DFT results

| Crystal | Symmetry | Case | Method | Remark | Result |
|---|---|---|---|---|---|
| R-type BN homobilayer with Ab Bc stacking | - | sites lettered from the bottom, anions in capitals, in an applied vertical field D/ε0, positive upward, atoms held fixed, steps are vacuum above minus below, without the applied field's own drop | r2SCAN+rVV10 | not checked against measurements | electrostatic potential step at 2 V/nm 940.1 mV |
| single Na atom on freestanding graphene containing a C monovacancy at 6% biaxial tension | - | at the transition state for passing through | r2SCAN+rVV10 | the saddle is unconfirmed | distance from the sheet's mid-plane 0.02 Å; Bader charge of Na 0.81 e; Hirshfeld moment of Na 0.09 μB; net spin moment 1 μB; shortest Na-C distance 2.01 Å; deformation energy of the sheet 1.13 eV |
| bare amorphous Al<sub>2</sub>O<sub>3</sub> surface | - | reaction SiMe3(NMe2) → SiC4H12N* + CH3* (SiMe3(NMe2) = (dimethylamino)trimethylsilane), 1.11 nm² cell, gas at 10 Pa | transition-state theory on HSE06-D3(BJ)//r2SCAN+rVV10 | r2SCAN+rVV10 missed its lab check on sticking probabilities; one patch of a glass that a learned potential made; with estimated vibrations | Arrhenius activation energy of the reaction from the adsorbed state (250 °C) 0.90 eV; log10 of the rate constant of the reaction from the adsorbed state in s⁻¹ (250 °C) 3.4; log10 of the reverse rate constant in s⁻¹ (250 °C) -4.4; log10 of the reaction probability per collision (250 °C) 0.0 |
| bare Co(0001) | - | reaction Hf(NMe2)4 → C8H23HfN4* + H* (by C-H scission; Hf(NMe2)4 = tetrakis(dimethylamido)hafnium) at a full inhibitor layer of butanethiol (bound by BuSH → C4H9S* + ½ H2; 6.1 per nm²), 1.47 nm² cell, gas at 10 Pa | transition-state theory on r2SCAN+rVV10 | not checked against measurements; a surface atom is drawn up, over an unknown barrier; from a constrained structure, not a true saddle; with estimated vibrations | log10 of the prefactor of the reaction from the adsorbed state in s⁻¹ (250 °C) 9.9; log10 of the rate constant of the reaction from the adsorbed state in s⁻¹ (250 °C) -37.6 |
| zinc-blende InSb | F-43m | Sn on Sb's site, with the pure elements as reservoirs | HSE06 hybrid DFT | an unsure finite-size correction; not checked against measurements | formation energy with Fermi level in mid gap 0.99 eV; most stable charge with Fermi level in mid gap -1 e; formation energy with Fermi level at valence band top (charge 0) 1.07 eV; formation energy with Fermi level at valence band top (charge -1) 1.17 eV |
| gaseous SiF(NHMe) | - | name: fluoro(methylamido)silicon | ωB97X-D3(BJ) | - | Hirshfeld charge on the Si atom 0.27 e; Hirshfeld charge on the F atom -0.22 e; Hirshfeld charge on the methylamido ligand -0.05 e |
| dissociative electron capture by gaseous RhCl2Br to give RhClBr⁻ and atomic chlorine | - | - | PBE0-D3(BJ)//ωB97X-D3(BJ) | not checked against measurements; a ground state's spin is unsure | thermochemical threshold energy at 0 K -1.16 eV |
| (100)-cut slab of alpha-PbO<sub>2</sub>-type TiO<sub>2</sub> (Pbcn) with 8 cationic layers and vacuum on both sides | - | indexed on a 4.5 × 5.5 × 4.9 Å cell, bare | r2SCAN+rVV10 | the same calculation in HSE06 missed its lab check; the k-mesh can miss a band edge | ionisation energy (from the bulk band edge, mean of both faces) 8.16 eV |
| gas-phase ion-pair formation e⁻ + Ir(acac)(C4H6) → Ir(C4H6)⁺ + acac⁻ + e⁻ | - | acac: acetylacetonato, ligand: butadiene | r2SCAN-D4//ωB97X-D3(BJ) | not checked against measurements | thermochemical threshold energy at 0 K 8.86 eV |
| TiO<sub>2</sub> in the rutile structure with Hf occupying 1 of the Ti sites in 8 formula units | - | (101) film clamped to the lattice of MoO2, space group P1, the ideal rutile cell's axes, single domain at 0 K and fixed strain | r2SCAN+rVV10 with PBEsol's Born charges and ε∞ | this method missed its lab check; for one orientation of the dopants; the cell is polar, so this may be a frozen ferroelectric's response; undoped rutile TiO2 comes out much too soft | mean static permittivity 133; static permittivity normal to the film 148; static permittivity along a 97.4; static permittivity along b 130; static permittivity along c 171 |
| Ti<sub>2</sub>P | No. 189 | r2SCAN structure | r2SCAN + Boltzmann transport with a constant mean free path | this method missed its lab check | ordinary weak-field Hall coefficient at 295 K (negative if electron-like) (field along a) -3.71 ×10⁻¹⁰ m³/C; ordinary weak-field Hall coefficient at 295 K (negative if electron-like) (field along c) -3.75 ×10⁻¹⁰ m³/C; ordinary weak-field Hall coefficient at 295 K (negative if electron-like) (averaged over directions) -3.72 ×10⁻¹⁰ m³/C |
| gaseous c-C5HF7 | - | name: 1,3,3,4,4,5,5-heptafluorocyclopentene | binary-encounter-Bethe (BEB) theory on Hartree-Fock orbitals with an ωB97M-V threshold | - | peak total electron-impact ionization cross section 13.2 Å² |
| Σ67 (337)[1-10] symmetric tilt grain boundary in rock-salt TiC | - | - | PBEsol + Landauer transport | the same calculation in r2SCAN missed its lab check on pure metals' clean boundaries | specific resistance 22.9 fΩ m²; mean electron reflection probability 88.1 %; Landauer conductance per area 0.03842 ×10¹⁵ S/m² |
| the reaction RuHCl(CO)3* + H* → RuCl(CO)3* + H2* on Ru(0001) | - | - | optB88-vdW//rev-vdW-DF2 | this method puts whole depositions too far uphill; a ligand is bound by another atom than usual | reaction energy (each species adsorbed separately) 0.09 eV |
| free-standing ZrO<sub>2</sub> slab (parent phase: monoclinic P21/c, orientation: (010), cation layers: 6) | - | bare | one-shot HSE06 on r2SCAN+rVV10 orbitals and geometries | not checked against measurements; the k-mesh can miss a band edge | electron affinity (from the bulk band edge, mean of both faces) 3.50 eV |
| free pair of neutral fluorine and manganese atoms | - | lowest electronic state found | scalar-relativistic r2SCAN | - | highest occupied orbital energy (1.5 Å apart) -3.97 eV |
| W on In's site with added H near the interface of amorphous HfO2 on amorphous In3GaZn2O8 | - | 1.3 Å into the amorphous In3GaZn2O8 from interface 1 | r2SCAN meta-GGA | one site in one model; includes a wider rearrangement of the stack; its depth differs with its charge; not checked against measurements | binding energy (positive if bound) relative to a free H atom (Fermi level at the VBM of amorphous In3GaZn2O8) 4.18 eV; binding energy (positive if bound) relative to a free H atom (Fermi level at mid-gap of amorphous In3GaZn2O8) 3.59 eV; binding energy (positive if bound) relative to a free H atom (Fermi level at the CBM of amorphous In3GaZn2O8) 3.00 eV |
| the gas-phase dissociation (SiMe2O)3⁺ → C6H17O3Si3⁺ (SMILES [CH2][Si]1(C)O[Si](C)(C)O[Si](C)(C)O1) (rearranged) + H | - | parent molecule: hexamethylcyclotrisiloxane | ωB97M-V//ωB97X-D3(BJ) | not checked against measurements | dissociation energy at 0 K 1.22 eV |
| interface model of monoclinic HfO<sub>2</sub>(001) on a-SiO<sub>2</sub> | - | O atom (bonded to 1 Si at 1.62 Å and 1 Hf at 1.98 Å with an angle of 139°; bonded to the added Hf; 2.4 Å into the amorphous SiO2 from the interface) at interstitial Hf (charge 0; 1.1 Å into the amorphous SiO2 from the interface) in a stack | HSE06 ΔSCF | atoms' shifts narrowly missed their lab check; one small model of the interface; includes a wider rearrangement of the stack; atoms move off their sites | core-level O 1s binding-energy shift (relative to the same atom without the defect) -1.58 eV |
| clean RuAl(110) | - | surface Ru atom (bonded to 6 Al and 4 Ru, and to F of the adsorbate; level with the adsorbate-free surface's top heavy atom; one of 2 alike) beside reacted MoF6 (split into F5Mo (on Al and Ru) and F (on Al and Ru)), coverage 1.00 per nm² | r2SCAN ΔSCF on r2SCAN+rVV10 geometries | its lab check passed, but had no case like this; other products may be lower | core-level Ru 3d5/2 binding-energy shift (relative to the substrate's own line) -0.15 eV; initial-state part of the Ru 3d5/2 shift (relative to the substrate's own line) -0.04 eV; final-state (screening) part of the Ru 3d5/2 shift (relative to the substrate's own line) -0.11 eV |
| free-standing wurtzite (P6_3mc) GaN(0001) slab with 7 cation layers | - | bare | r2SCAN on r2SCAN+rVV10 geometries | not checked against measurements; unsure, as the film's gap is nearly or fully closed in r2SCAN+rVV10 | vacuum level at the polarization's positive face minus that at its negative face -2.30 eV |
| third transition state in the aqueous cleavage of the Si-O bond of Si(OH)3-OGe(OH)3 (a cluster model of SiGe's oxide) by HF with H3O⁺ | - | 3 further explicit waters, etchant at 1 mol/L, its parts already together, associative path; at this point: Si-O breaks | ωB97M-V/SMD//B3LYP-D4 | - | Si-O Wiberg bond order (bond to the leaving group) 0.19; intrinsic atomic orbital charge on the central Si 1.98 e; intrinsic atomic orbital charge on the leaving O -0.83 e |
| H<sub>3</sub>PO<sub>4</sub> + Ti(OH)<sub>3</sub>(OTi(OH)<sub>3</sub>) → Ti(OH)<sub>3</sub>(OP(O)(OH)<sub>2</sub>) + Ti(OH)<sub>4</sub> (aqueous phase) | - | undissociated molecules at 1 mol/L in pure water, no explicit solvent | DLPNO-CCSD(T)/CBS//B3LYP-D4 plus ωB97M-V/SMD solvation | checked against only a few measurements | Gibbs energy of reaction at 25 °C 10.0 kJ/mol |
| AlCl3 adsorbed on fluorinated MgO(111), with 13.1 bridging F per nm² | - | coverage 1.09 per nm², intact | ωB97M-V//r2SCAN+rVV10 | not checked against measurements; counts from the monomer, though the vapour can be largely dimers | adsorption energy (negative if bound) -0.62 eV |
| amorphous In-Ga-Zn oxide (In:Ga:Zn = 2:3:1) | - | O atom (bonded to 3 In at 2.03 to 2.12 Å), defect-free, quenched sample 2 | LAK on r2SCAN geometries | such values missed their lab check; a learned potential made the glass | quadrupole coupling C_Q of ¹⁷O 4.45 MHz |
| Br/Al(111) with 7.3 Br atoms nm⁻² adsorbed on the originally clean surface | - | reaction 1/2 Br2(g) → Br(surface), 0.83 nm² cell | r2SCAN+rVV10 | this method missed its lab check; a rebuilt layer, which a real surface needn't reach | mean reaction energy (from zero up to this coverage) -1.90 eV; mean reaction energy (from 4.8 per nm² up to this coverage) -1.92 eV |
| free pair of neutral argon and bismuth atoms | - | lowest electronic state found, spin-unrestricted | scalar-relativistic r2SCAN | - | expectation value of S² (2.2 Å apart) 0.75; expectation value of S² (2.4 Å apart) 0.75; expectation value of S² (2.6 Å apart) 3.75; expectation value of S² (2.8 Å apart) 3.75; expectation value of S² (3 Å apart) 3.75; expectation value of S² (3.25 Å apart) 3.75 |
| zeta-Nb<sub>2</sub>O<sub>5</sub> | - | Ru<sub>i</sub>, with the pure elements as reservoirs | r2SCAN with HSE06 band edges | a lower state may be missing; not checked against measurements | formation energy with Fermi level in mid gap -0.92 eV; most stable charge with Fermi level in mid gap 3 e |
| cubic diamond (C) | - | As<sub>C</sub>–C<sub>i</sub>, charge 0, Cs symmetry, local vibrational mode: the 2nd highest of 4 found about its light atoms, mostly of atoms other than the defect's C | HSE06 at r2SCAN's lattice | the defect's name may not fit its relaxed structure; the defect has a further local mode, which wasn't calculated | harmonic wavenumber 1649 cm-1 |
| Pca21-phase ZrO<sub>2</sub> doped with 6.25% Y and 6.25% Sc (cation-site basis) and containing 3.12% compensating O vacancies (O-site basis) | - | stress-free, one quasi-random Zr28Y2Sc2O62 cell | HSE06 hybrid DFT | a more distorted form of the stress-free polar phase is lower | mean static permittivity (at fixed strain) 25.8; static permittivity along the long axis a (at fixed strain) 21.1; static permittivity along b (at fixed strain) 25.3; static permittivity along the polar axis c (at fixed strain) 30.9 |
| H<sub>2</sub>SO<sub>4</sub>-assisted Si(NHSiH<sub>3</sub>)<sub>2</sub>F-NHSiH<sub>3</sub> + H2O reaction (aqueous Si–N cleavage, silicon nitride cluster model) | - | 3 further explicit waters, etchant at 1 mol/L, its parts already together, associative path | r2SCAN-D4/SMD//B3LYP-D4 | this method missed its lab check | Gibbs energy of the reactant complex relative to the separated reactants (25 °C) 24.6 kJ/mol; Gibbs energy of the first intermediate relative to the separated reactants (adduct, 25 °C) 6.3 kJ/mol; Gibbs energy of the second transition state relative to the separated reactants (H transfer, 25 °C) 14.0 kJ/mol; Gibbs energy of the second intermediate relative to the separated reactants (adduct, 25 °C) 13.6 kJ/mol; Gibbs energy of the third transition state relative to the separated reactants (Si-O forms, 25 °C) 36.0 kJ/mol; Gibbs energy of the third intermediate relative to the separated reactants (adduct, 25 °C) -1.8 kJ/mol |
| amorphous SiO<sub>2</sub> with 4.1 × 10¹⁴ F atoms/cm² | - | etch step (*O)2SiF2 + CF2(g) → (*O)SiF2-CF2-*O (CF2 inserting into the Si-O back bond), at a site with one Si that starts bonded to F at 1.56, F at 1.58, O at 1.60 and O at 1.61 Å, whose 1.61 Å bond breaks, 1.45 nm² cell | r2SCAN+rVV10 | one patch of a glass that a learned potential made; one site of one small amorphous model; the surface is metastable, as it has a lower form | length of the new Si-C bond in the product 1.90 Å; length of the new O-C bond in the product 1.36 Å |